First-principles data

HISS gives a Ge dangling bond (backed by two O and one Ge) with added OH near the interface of GeO2 on Ge(001) (model 2) (within non-crystalline GeO$_2$, 1.2 Å from interface no. 1) (remark: one site in one model; the site was built around H, so may be tight; a lower structure may be missing; not checked against measurements) a passivation reaction energy (negative if exothermic) exchanging atoms with O2 molecules and H2 molecules (Fermi level at mid-gap of Ge) of -3.83 eV and a passivation reaction energy (negative if exothermic) from H2O, releasing 1/2 H2 (Fermi level at mid-gap of Ge) of -1.07 eV.